DFT results

Crystal & Symmetry & Functional & Remark & Result \\
\hline
Gd3TaO7 & Pnma & hybrid DFT (HSE06) & - & computed smallest valence-to-conduction band separation at the same k-point 5.08 eV; computed fundamental gap including spin–orbit effects 5.03 eV \\
InSbS & Cm & hybrid DFT (HSE06) & - & computed smallest valence-to-conduction band separation at the same k-point 1.42 eV; computed fundamental gap including spin–orbit effects 1.21 eV; computed Eg^dir (with SOC) 1.35 eV \\
KLiScBr5 & C2/c & hybrid DFT (HSE06) & - & computed smallest valence-to-conduction band separation at the same k-point 4.30 eV; computed fundamental gap including spin–orbit effects 4.21 eV \\
BaB2S4 & Cccm & hybrid DFT (HSE06) & - & computed smallest valence-to-conduction band separation at the same k-point 3.52 eV; computed fundamental gap including spin–orbit effects 3.31 eV \\
Li2CuZnF8 & Cmmm & hybrid DFT (HSE06) & - & computed smallest valence-to-conduction band separation at the same k-point 0.51 eV \\
InAlSb2 & R3m & hybrid DFT (HSE06) & - & computed smallest valence-to-conduction band separation at the same k-point 1.17 eV; computed fundamental gap including spin–orbit effects 0.92 eV; computed Eg^dir (with SOC) 0.92 eV \\
NaGaTeSe & Cc & hybrid DFT (HSE06) & - & computed smallest valence-to-conduction band separation at the same k-point 2.59 eV; computed fundamental gap including spin–orbit effects 2.46 eV; computed Eg^dir (with SOC) 2.46 eV \\
NaAc2US6 & R3 & hybrid DFT (HSE06) & - & computed smallest valence-to-conduction band separation at the same k-point 2.95 eV \\
C5H5CuN6O & P21/c & r2SCAN+rVV10 & - & computed smallest valence-to-conduction band separation at the same k-point 0.48 eV \\
BaYF5 & P21/m & DFT (r2SCAN) & - & computed smallest valence-to-conduction band separation at the same k-point 7.51 eV \\
Li2YAcTe4 & P2/m & hybrid DFT (HSE06) & - & computed smallest valence-to-conduction band separation at the same k-point 1.70 eV; computed fundamental gap including spin–orbit effects 1.42 eV; computed Eg^dir (with SOC) 1.45 eV \\
Tl2PrYSe4 & P2/m & hybrid DFT (HSE06) & 4f levels left out & computed smallest valence-to-conduction band separation at the same k-point 1.76 eV; computed fundamental gap including spin–orbit effects 1.57 eV; computed Eg^dir (with SOC) 1.72 eV \\
Rb2MoO2F4 & Cmc21 & hybrid DFT (HSE06) & - & computed smallest valence-to-conduction band separation at the same k-point 5.26 eV; computed fundamental gap including spin–orbit effects 5.25 eV \\
LiHgPO4 & P-421m & GW (G₀W₀@r2SCAN) & - & computed smallest valence-to-conduction band separation at the same k-point 5.30 eV; Z_VBM 0.79; quasi-particle pole strength at the conduction band bottom 0.83; computed fundamental gap including spin–orbit effects 4.62 eV; computed Eg^dir (with SOC) 5.24 eV \\
Rb2NaScCl6 & Fm-3m & hybrid DFT (HSE06) & - & computed smallest valence-to-conduction band separation at the same k-point 5.54 eV; computed fundamental gap including spin–orbit effects 5.52 eV \\
Rb2GdTbS4 & P-3m1 & hybrid DFT (HSE06) & 4f levels left out & computed smallest valence-to-conduction band separation at the same k-point 3.25 eV \\